First-principles data

With PBEsol, we obtain for orthorhombic Ti2CN (Pmmm, No. 47) (ordered P4/mmm structure) a D(E) averaged from about 0.4 eV below to about 0.4 eV above EF of 0.304 states/eV per atom and an energy relative to the ordered Pmmm structure of -14.87 meV atom⁻¹.